Calculated properties

[r2SCAN] tetragonal LaHfZrIr2 in #119: quadrupole coupling size (Hf) = 1733 MHz, highest NQR line (Hf) = 371 MHz
[r2SCAN with HSE06 band edges] rhombohedral Ba2NdSbO6 in #148, W dopant on a Sb site, growth conditions giving the lowest defect formation energy (remark: further charges may be stable): formation energy with Fermi level at valence band top (charge +1) = -3.18 eV, formation energy with Fermi level at valence band top (charge 0) = 1.03 eV, formation energy with Fermi level at valence band top (charge -1) = 5.70 eV
[r2SCAN with HSE06 band edges] rhombohedral barium metatitanate, Co dopant on a Ti site, growth conditions giving the lowest defect formation energy: formation energy with Fermi level in mid gap = 0.58 eV
[r2SCAN] Ti4AuC2S in P-6m2, 197Au Mössbauer spectrum: quadrupole splitting (Au) = -3.20 mm/s, field gradient Vzz (Au) = -30.1 ×10²¹ V/m², field gradient's asymmetry (Au) = 0.00
[r2SCAN+SOC] Co2Ni3Cu in P4/mmm: magnetic anisotropy constant = 0.18 MJ/m³, magnetic anisotropy energy = 0.014 meV per magnetic atom, magnetic anisotropy field = 0.43 T, magnetic hardness parameter = 0.45, bound on the energy product = 210 kJ/m³
[r2SCAN+rVV10] triclinic C12H18ClIrO in #2: quadrupole coupling size (O) = 0.634 MHz, highest NQR line (O) = 0.190 MHz
[r2SCAN] tetragonal CoRh9Ir2 in #123, 193Ir Mössbauer spectroscopy: quadrupole splitting (Ir) = -0.09 mm/s
[r2SCAN] monoclinic Ca2Ir2Ge in #15, 193Ir Mössbauer spectroscopy: quadrupole splitting (Ir) = -4.16 mm/s, field gradient Vzz (Ir) = -25.6 ×10²¹ V/m², field gradient's asymmetry (Ir) = 0.58
[r2SCAN] amorphous In–Te–Se (6 at.% In, 76 at.% Te and 18 at.% Se): static dielectric constant = 31.520
[r2SCAN] orthorhombic barium nitridoborate in #19: rms displacement at 298 K (Ba, a) = 0.101 Å, rms displacement at 298 K (Ba, b) = 0.108 Å, rms displacement at 298 K (Ba, c) = 0.101 Å, rms displacement at 298 K (B, a) = 0.100 Å, rms displacement at 298 K (B, b) = 0.103 Å, rms displacement at 298 K (B, c) = 0.098 Å
[r2SCAN] monoclinic Ba8RhPtAu2 in #10, 197Au Mössbauer spectroscopy: quadrupole splitting (Au) = 0.84 mm/s, field gradient Vzz (Au) = 7.63 ×10²¹ V/m², field gradient's asymmetry (Au) = 0.47
[r2SCAN+U] rhombohedral Rb2HgNpBr6 in #146: field gradient Vzz (Hg) = 1.29 ×10²¹ V/m², field gradient's asymmetry (Hg) = 0.00, quadrupole coupling size (Hg) = 12.1 MHz, highest NQR line (Hg) = 6.05 MHz
[r2SCAN+SOC] monoclinic Sr2ScTaS6 in #14, hole transport (remark: The undoped crystal's own electrons and holes change the coefficient by 10 μV/K or more up to 10¹⁸ per cm³ at 900 K, and the second set's often at heavier doping and lower temperature too. Those values hang on the gap, and on giving electrons and holes the same relaxation time. r2SCAN usually makes a gap too narrow. HSE06 gives these bands a gap of 1.62 eV): highest power factor over relaxation time (300 K) = 6.3 ×10¹⁰ W/(m K² s), highest power factor over relaxation time (600 K) = 18 ×10¹⁰ W/(m K² s), highest power factor over relaxation time (900 K) = 30 ×10¹⁰ W/(m K² s)
[r2SCAN+rVV10 shifted to the HSE06 gap] triclinic CsTcH2Br8 in #2: onset of direct absorption at 10 per μm = 2.48 eV
[r2SCAN+rVV10 shifted to the HSE06 gap] rhombohedral RbCeSeS in #160: refractive index at long wavelengths = 2.03, electronic permittivity = 4.12, refractive index at 589 nm = 2.09, birefringence at long wavelengths = 0.095, birefringence at 589 nm = 0.113, Abbe number = 21
[HSE06+SOC] K3NO4 in Pnma, holes (remark: The holes are so heavy that they may hop rather than move in bands, which the calculation assumes): highest power factor over relaxation time (900 K) = 6.1 ×10¹⁰ W/(m K² s)
[r2SCAN] monoclinic InIrO4 in #14: field gradient Vzz (Ir) = 30.9 ×10²¹ V/m², field gradient's asymmetry (Ir) = 0.76
[r2SCAN+rVV10] tetragonal IrO2 (100)/SiO2 (101) (I-42d) junction (remark: this method failed a lab check: work of separation): work of separation = 1.92 J/m²
[HSE06] amorphous TeO2, interstitial C (remark: this method missed its lab check; a learned potential made the glass; only 2 of 6 sites gave a value): standard deviation over sites of the vertical level above valence band (charge 0 to +1) = 0.03 eV
[r2SCAN+SOC] monoclinic Sr2HfSnO6 in #14, hole transport: highest power factor over relaxation time (300 K) = 26 ×10¹⁰ W/(m K² s), highest power factor over relaxation time (600 K) = 36 ×10¹⁰ W/(m K² s), highest power factor over relaxation time (900 K) = 41 ×10¹⁰ W/(m K² s)
[r2SCAN+U] monoclinic NiCo(TeO3)2 in #5: rms displacement along one axis at 298 K (Ni) = 0.090 Å, rms displacement along one axis at 298 K (Co) = 0.102 Å, rms displacement along one axis at 298 K (Te) = 0.096 Å, rms displacement along one axis at 298 K (O) = 0.112 Å
[r2SCAN] tetragonal SrAu4Sn6 in #121: quadrupole coupling size (Au) = 118 MHz, highest NQR line (Au) = 59.3 MHz
[r2SCAN+SOC] NaCaMnO4 in Cmcm: magnetic anisotropy constant = 0.0091 MJ/m³, magnetic anisotropy energy = 0.0054 meV per magnetic atom
[r2SCAN with HSE06 band edges] monoclinic Ge(SeO3)2 in #14, Al dopant on a Ge site, growth conditions giving the lowest defect formation energy: formation energy with Fermi level in mid gap = -0.18 eV
[r2SCAN] orthorhombic Zr5Ir2Bi2 in #64: field gradient Vzz (Ir) = -14.3 ×10²¹ V/m², field gradient's asymmetry (Ir) = 0.70, quadrupole coupling size (Ir) = 282 MHz, highest NQR line (Ir) = 152 MHz
[r2SCAN] monoclinic silver zinc phosphate in #14, at T = 300 K: lattice thermal conductivity within one 100 nm grain (b) = 0.91 W/(m K)
[HSE06+SOC] monoclinic BaCaAlF7 in #13, negative charge carriers (e⁻): Seebeck coefficient at 600 K (doping 1e+18 per cm³) = -500 μV/K, Seebeck coefficient at 600 K (doping 1e+19 per cm³) = -304 μV/K, Seebeck coefficient at 600 K (doping 1e+20 per cm³) = -127 μV/K
[r2SCAN] orthorhombic La7Ir2Te2 in #44, 193Ir Mössbauer spectroscopy: quadrupole splitting (Ir) = 4.03 mm/s, field gradient Vzz (Ir) = 24.8 ×10²¹ V/m², field gradient's asymmetry (Ir) = 0.57
[HSE06] amorphous InO (atomic ratio In:O = 40:60), Ag interstitial, arithmetic mean over sites (remark: this method failed its lab check; a learned potential made the glass): transition level above valence band (+3/+2) = 1.30 eV, transition level below conduction band (+3/+2) = 0.82 eV, transition level above valence band (+2/+1) = 0.79 eV, transition level below conduction band (+2/+1) = 1.33 eV, transition level above valence band (+3/+1) = 1.04 eV, transition level below conduction band (+3/+1) = 1.08 eV
[r2SCAN] monoclinic Ca3Pu2ZrN6 in #12: electrons per atom (filled shells, N 2p) = 4.2, band centre from the valence band top (filled shells, N 2p) = -2.64 eV
[r2SCAN] LuAuGe in P63mc: quadrupole coupling size (Au) = 130 MHz, highest NQR line (Au) = 65.2 MHz
[r2SCAN+SOC] tetragonal HfNbNi14 in #123: magnetic anisotropy field = 1.1 T